Computed values

| Compound | Space group | Case | Theory | Density of states within about 0.2 eV of the Fermi level [states/eV per atom] |
|---|---|---|---|---|
| CaPd2PSi | I4mm | on the lattice of CaPd2PAs | r²SCAN-L | 0.451 |
| SnPbSi2CGe3 | Cm | - | LDA | 0.105 |
| InGe2Sb | I-42d | - | MS2 | 0.031 |
| ZrTiAg2Cu2In2 | P-4m2 | on the lattice of ZrTiPd2Cu2In2 | vdW-DF3-opt2 | 0.451 |